Simulation summary

Formula; Space group; System; Method; Remark; Result
Ti2S3; R-3c; -; LDA; -; N(E) within ~0.2 eV of EF 0.739 states/eV per atom
monoclinic K₂Fe₂AlGaH₁₂; C2, No. 5; under biaxial strain of -1.5% in the (001) plane; r²SCAN; -; average electron effective mass 1.37 m₀
tetragonal Ga₃PBi₂; P4/mmm, No. 123; -; r²SCAN; -; formation energy per atom 0.26 eV/atom
hexagonal ZrCu₂Pb; P6₃/mmc, No. 194; in the ZrCu₂Sn lattice; r²SCAN; -; "mean NN distance 2.553 Å; average of the 6 shortest interatomic distances from the Pb site 2.641 Å"
tetragonal CrPb₄S₂Te₃; I4mm, No. 107; -; HSE06; -; calculated band gap Eg 0.00 eV
rhombohedral GeC; R3m, No. 160; -; CHGNet 0.3.0 (machine-learned potential); -; average volume per atom 12.2 A^3/atom
rhombohedral K₂TaBiSe₆; R3, No. 146; -; r²SCAN; doubtful: the cells may differ in a second way, such as a distortion that only some of them made, so their differences needn't come from the stated change; formation energy per atom -0.69 eV/atom
cubic MgMnCoPt; F4̄3m, No. 216; -; HSE06; -; average volume per atom 15.3 A^3/atom
orthorhombic InAlAsSb; Pmc2₁, No. 26; in the InAlPSb lattice; r²SCAN; -; "GH 30.50 GPa; VRH-averaged elastic modulus E 80.14 GPa; isotropic Poisson ratio (VRH) 0.314; polycrystalline longitudinal elastic wave velocity vl 4.659 km s⁻¹; vt (polycrystal) 2.427 km s⁻¹"
orthorhombic ordered K₀.₂Na₀.₈Cl; Immm, No. 71; -; r2SCAN+rVV10; doubtful: it includes the strain energy of another functional's geometry; formation energy per atom -2.14 eV/atom
monoclinic Hf₄ZrS₈Te₂; C2/m, No. 12; at a pressure of 2 GPa; vdW-DF; -; N(E) within ~0.4 eV of EF 0.191 states/eV per atom
rhombohedral Ga₃AlPSb₃; R3m, No. 160; -; PBEsol; -; calculated band gap Eg 0.00 eV